{"formula": "manganese iron silicide MnFe2Si3", "sg": "Cmmm, #65", "xc": "PBEsol", "magnetization M [μ_B/atom]": 0.7}
{"formula": "iridium ruthenium selenide Ir3RuSe8", "sg": "R-3, #148", "xc": "SevenNet-0 (machine-learned potential)", "bulk modulus B [GPa]": 128}
{"formula": "Au-Ag compound AuAg", "sg": "R-3m, #166", "xc": "PBEsol", "polycrystalline longitudinal sound velocity [km/s]": 3.552, "v_t (polycrystal) [km/s]": 1.461, "Debye temperature from elastic constants [K]": 192.3}
{"formula": "Ti-Co-Rh-Al compound Ti3Co3RhAl", "sg": "C222_1, #20", "xc": "PET-OMat-S (machine-learned potential)", "formation energy per atom [eV/atom]": -0.6}